Simulation summary

| formula | symmetry | case | theory | remark | net spin moment [μB per atom] |
|---|---|---|---|---|---|
| Ni5Pd3 | I4/mmm | - | PBE | - | 0.59 |
| TiSi3C3Sn | P3m1 | - | rev-vdW-DF2 | - | 0.04 |
| ordered K0.5Rb1.5NiO2 | Amm2 | under biaxial strain of -1.2% in the (001) plane | PBE | - | 0.40 |
| VWSb2 | P-3m1 | - | PBEsol | - | 0.25 |
| CaMnS3 | P63mc | at the lattice parameters of SrMnS3 | LDA | - | 0.58 |
| cobalt(II) bromide | - | isolated sheet, both in-plane lattice constants changed by -1.5% | PBE | - | 1.00 |
| FeNiBr4 | - | isolated sheet | vdW-DF-cx | - | 1.00 |
| IrCo2NiAl4 | Pmmm | -2.25% biaxial strain in the (001) plane | r²SCAN | - | 0.15 |
| ScBi2FeO6 | R3 | +4.5% shear strain between [11-20] and [0001] | LDA+U | not the ground state | 0.50 |
| TaRu2Co3 | P3m1 | - | PBEsol | - | 0.51 |
| Eu3Ir4In4 | I-43m | - | PBE+U | - | 1.95 |
| CoPtAl2 | Fm-3m | at the lattice parameters of CoNiAl2 | PBE | - | 0.24 |
| RbGaMnO4 | Imm2 | - | r²SCAN | - | 0.43 |
| Sr5Ni2BiO10 | I4/mmm | - | PBE+U | - | 0.07 |
| CrTiCN | Cm | - | PBE | - | 0.00 |
| ordered Mo0.5W0.5FeGa2Ge2 | I-42m | - | PBE | - | 0.40 |
| Fe2PtNi9 | Cmmm | +0.8% axial strain in the [100] direction | PBEsol | - | 0.95 |
| Ru3Fe3S8 | R-3m | - | PBE | - | 0.38 |
| NiZnTi2O6 | R3 | -3% axial strain in the [1-100] direction | r2SCAN0 | - | 0.20 |
| CuZn2O3 | I-4m2 | - | r2SCAN+rVV10 | - | 0.17 |
| LaMnCo | Imma | - | LDA (VWN) | - | 1.01 |
| CoCu2 | I4/mmm | +2% biaxial strain in the (110) plane, other dimensions held | r²SCAN | - | 0.59 |
| chromium ditelluride | - | isolated sheet | r²SCAN | not the ground state | 0.84 |
| WTaIr2Co4 | Amm2 | - | PW91 | doubtful | 0.07 |